Calculated properties

Cu2CdGeSe2S2 in C2 was studied in HSE06 hybrid DFT, where its theoretical direct gap E$_{g}$^dir equals 1.20 eV and its theoretical band gap with SOC equals 1.19 eV. SnEuI$_{4}$ in P2/m was studied in HSE06 hybrid DFT, where its theoretical direct gap E$_{g}$^dir equals 2.59 eV and its theoretical band gap with SOC equals 2.25 eV. C$_{12}$H$_{8}$Cl$_{2}$N$_{4}$Ni in Fdd2 was studied in HSE06 hybrid DFT, where its theoretical direct gap E$_{g}$^dir equals 3.70 eV. rubidium tetraperoxotantalate in I$\bar{4}$2m was studied in HSE06 hybrid DFT, where its theoretical direct gap E$_{g}$^dir equals 5.62 eV, its theoretical band gap with SOC equals 5.45 eV and its theoretical lowest direct bandgap including spin-orbit interaction equals 5.61 eV.